Computed values

| Crystal | Space group | Method | V/N [A^3/atom] |
|---|---|---|---|
| Au2HgSe4Si | I-42m | MACE-MPA-0 (machine-learned potential) | 26.4 |